Calculated properties

## LuAg4(100) surface (I4/m), 9.9-Å-thick slab
r²SCAN+SOC results
work function: 4.08 eV

## IrCo5Ni(100) surface (I4mm), 5.1-Å-thick slab
HSE06 results
remark: doubtful: the cells may differ in a second way, such as a distortion that only some of them made, so their differences needn't come from the stated change
work function: 4.48 eV

## ordered Ta0.5Nb1.5CN(11-20) surface (P-6m2), 4.5-Å-thick slab
r2SCAN results
work function: 4.04 eV

## GdPt2In, (10-10) film, about 8 Å thick, with La for the outermost Gd
r2SCAN results
work function: 3.46 eV

## CaY2Cu6(10-10) surface (P6/mmm), 18.8-Å-thick slab
SG4 results
work function: 3.55 eV

## tantalum ditelluride (R3m), 2D sheet, 1L
r²SCAN+rVV10 results
work function: 5.05 eV

## Mg3Sc4Cu(110) surface (P4/mmm), 11.5-Å-thick slab
HSE06 results
work function: 3.48 eV

## CoCu2(11-20) surface (P-6m2), 3.7-Å-thick slab
HSE06 results
work function: 4.09 eV